Computed values

Within r2SCAN on r2SCAN+rVV10 geometries, a dopant–vacancy pair (Al on the Hf site, O vacancy) at the head-to-tail 90° (011) domain wall in the Pca21 phase of HfO₂ (a twin that exchanges b and c, by the operation (a,c,b), charge +1, defect at (0, 0, 0) and (0.25, -0.25, -0.25) of the non-polar parent's cell, 3-fold O site, one defect per 74 Å² of wall) (remark: not checked against measurements; the periodic cell distorts the wall's potential step; the wall slides freely from some places; uncorrected for its images' field, which can attract the wall) is found to have a defect–domain-wall binding energy (positive = attractive) of 0.857 eV.
Within PBEsol on r2SCAN+rVV10 geometries, Y-doped 180° (010) domain wall (Y on the Hf site) in the polar orthorhombic Pca2_1 phase of HfO₂ (with the tetragonal pattern reversed and the polar layers in register, which is locally Pbca, at +1% biaxial strain across the polar axis, charge -1, defect at (0, 0, 0) of the non-polar parent's cell, one defect per 53 Å² of wall) (remark: not checked against measurements; uncorrected for its images' field, which can attract the wall) is found to have a defect–domain-wall binding energy (positive = attractive) of 0.046 eV and an absolute difference in defect energy between the two domains of 0.000 eV.
La-doped 180° (010) domain wall (La on the Hf site) in the polar orthorhombic Pca2_1 phase of HfO₂ (with the tetragonal pattern kept and the polar layers in register, at -1% biaxial strain across the polar axis, charge -1, defect at (0, 0, 0) of the non-polar parent's cell, one defect per 53 Å² of wall) was studied in r2SCAN on r2SCAN+rVV10 geometries (remark: not checked against measurements; the wall slides freely from some places; uncorrected for its images' field, which can attract the wall), where its defect–domain-wall binding energy (positive = attractive) equals 0.271 eV.
H in place of O at the 180° domain wall on (010) in polar orthorhombic (Pca21) HfO2 (with the tetragonal pattern kept and the polar layers in register, charge +1, defect at (0.25, 0.25, 0.25) of the non-polar parent's cell, 4-fold O site, one defect per 53 Å² of wall) was studied in r2SCAN on r2SCAN+rVV10 geometries (remark: not checked against measurements; uncorrected for its images' field, which can attract the wall), where its defect–domain-wall binding energy (positive = attractive) equals 0.461 eV and its absolute difference in defect energy between the two domains equals 0.000 eV.
Within r2SCAN+rVV10, tetragonal PbTiO₃, 180° DW, (100) wall plane, V_O at the wall (film lattice parameters a and b pinned to SrTiO₃, defect charge +2, on site (0.5, 0.5, 0) of the non-polar prototype cell, one defect in every 65 Å² of wall plane) (remark: not checked against measurements; the defect partly reverses its neighbours; uncorrected for its images' field, which can attract the wall) is found to have a defect–domain-wall binding energy (positive = attractive) of 0.246 eV and an absolute difference in defect energy between the two domains of 0.002 eV.
Si in place of Zr at the 180° domain wall on (100) in polar orthorhombic (Pca21) ZrO2 (with the tetragonal pattern reversed and the polar layers in register, charge 0, defect at (0, 0, 0) of the non-polar parent's cell, one defect per 51 Å² of wall) was studied in HSE06 on r2SCAN+rVV10 geometries (remark: not checked against measurements; the defect partly reverses its neighbours; the two domains differ here, though by symmetry they shouldn't; the wall slides freely from some places), where its defect–domain-wall binding energy (positive = attractive) equals -0.065 eV.
Within HSE06 on r2SCAN+rVV10 geometries, Al-doped 180° (110) domain wall (Al on the Hf site) in the polar orthorhombic Pca2_1 phase of Hf₀.₅Zr₀.₅O₂ (with the tetragonal pattern reversed and the polar layers in register, cations ordered in planes that alternate along c, charge -1, defect at (0, 0, 0) of the non-polar parent's cell, one defect per 74 Å² of wall) (remark: not checked against measurements; uncorrected for its images' field, which can attract the wall) is found to have a defect–domain-wall binding energy (positive = attractive) of 0.098 eV and an absolute difference in defect energy between the two domains of 0.000 eV.
Within PBEsol on r2SCAN+rVV10 geometries, B_Al–O_N pair at the 180° (101̄0) domain wall in wurtzite AlN (IDB* (zigzag) domain wall, defect charge +1, positions (0.333, 0.667, 0) and (-0.333, 0.333, 0) in units of the non-polar parent lattice vectors, 93 Å² of wall per defect) (remark: not checked against measurements; uncorrected for its images' field, which can attract the wall) is found to have a defect–domain-wall binding energy (positive = attractive) of 0.341 eV and an absolute difference in defect energy between the two domains of 0.000 eV.
Within r2SCAN on r2SCAN+rVV10 geometries, a vacancy of oxygen at the 180-degree domain wall on (010) in polar orthorhombic (Pca21) HfO₂ (tetragonal mode preserved across the wall, polar layers in registry, charge state 0, defect at (0.25, 0.25, 0.25) in the nonpolar parent cell, 4-fold coordinated O site, one defect per 53 Å² of wall) (remark: not checked against measurements) is found to have a defect–domain-wall binding energy (positive = attractive) of -0.002 eV and an absolute difference in defect energy between the two domains of 0.000 eV.
Within HSE06 on r2SCAN+rVV10 geometries, N-doped 180° (110) domain wall (N on the O site) in the polar orthorhombic Pca2_1 phase of HfO₂ (with the tetragonal pattern reversed and the polar layers in register, charge -1, defect at (0.25, 0.75, 0.25) of the non-polar parent's cell, 3-fold O site, one defect per 73 Å² of wall) (remark: not checked against measurements; uncorrected for its images' field, which can attract the wall) is found to have a defect–domain-wall binding energy (positive = attractive) of -0.004 eV and an absolute difference in defect energy between the two domains of 0.003 eV.
P in place of N at the 180° domain wall on (21-30) in wurtzite AlN (an IDB* with a kink every 2½ cells, whose step moves those kinks, charge 0, one defect per 82 Å² of wall) was studied in PBEsol on r2SCAN+rVV10 geometries (remark: not checked against measurements; a deeper place may be missing), where its defect–domain-wall binding energy (positive = attractive) equals 0.050 eV.
Gd-for-Ga substitution at the (101̄0) 180° domain wall of wurtzite-structure GaN (IDB* (zigzag) domain wall, total defect charge q = 0, one per 99 Å² of wall area) was studied in r2SCAN on r2SCAN+rVV10 geometries (remark: not checked against measurements), where its defect–domain-wall binding energy (positive = attractive) equals 0.112 eV and its absolute difference in defect energy between the two domains equals 0.000 eV.
Within HSE06 on r2SCAN+rVV10 geometries, Ce-for-Al substitution at the (101̄0) 180° domain wall of wurtzite-structure AlN (IDB* (zigzag) domain wall, total defect charge q = +1, one per 93 Å² of wall area) (remark: not checked against measurements; uncorrected for its images' field, which can attract the wall) is found to have a defect–domain-wall binding energy (positive = attractive) of 0.060 eV and an absolute difference in defect energy between the two domains of 0.001 eV.
Within r2SCAN on r2SCAN+rVV10 geometries, Y-doped 180° (010) domain wall (Y on the Hf site) in the polar orthorhombic Pca2_1 phase of Hf₀.₅Zr₀.₅O₂ (with the tetragonal pattern kept and the polar layers in register, cations ordered in planes that alternate along c, at -2% biaxial strain across the polar axis, charge -1, defect at (0, 0, 0) of the non-polar parent's cell, one defect per 53 Å² of wall) (remark: not checked against measurements; the periodic cell distorts the wall's potential step; a lower state, in which the wall leaves or distant rows reverse, isn't counted; uncorrected for its images' field, which can attract the wall) is found to have a defect–domain-wall binding energy (positive = attractive) of 0.333 eV.
La-doped 180° (010) domain wall (La on the Zr site) in the polar orthorhombic Pca2_1 phase of ZrO₂ (DW type: tetragonal pattern conserved with no polar-layer offset, charge: -1, defect position in nonpolar parent cell: (0, 0, 0), DW area per defect: 54 Å²) was studied in HSE06 on r2SCAN+rVV10 geometries (remark: not checked against measurements; the wall slides freely from some places; uncorrected for its images' field, which can attract the wall), where its defect–domain-wall binding energy (positive = attractive) equals 0.227 eV.
Within HSE06 on r2SCAN+rVV10 geometries, F in place of O at the 180° domain wall on (010) in polar orthorhombic (Pca21) HfO2 (with the tetragonal pattern kept and the polar layers in register, charge +1, defect at (0.25, 0.75, 0.25) of the non-polar parent's cell, 3-fold O site, one defect per 53 Å² of wall) (remark: not checked against measurements; uncorrected for its images' field, which can attract the wall) is found to have a defect–domain-wall binding energy (positive = attractive) of 0.000 eV and an absolute difference in defect energy between the two domains of 0.009 eV.